{"formula": "Ru_W point defect in suspended monolayer 2H-WS2", "xc": "rev-vdW-DF2", "remark": "not checked against measurements", "defect formation energy in the neutral charge state, with chemical potentials set by hcp Ru and bcc W [eV]": 2.85}
{"formula": "dissociation of adsorbed CH3CCH into CH3CC* and H* on Si-terminated NiSi2(111)", "xc": "rev-vdW-DF2", "length of the breaking C-H bond in the transition state [Å]": 1.50, "TS imaginary mode frequency with a frozen slab (absolute value) [1/cm]": 1226, "q_Bader(ads) at the TS [e]": -1.63, "ZPE correction to E_a,fwd [eV]": -0.19}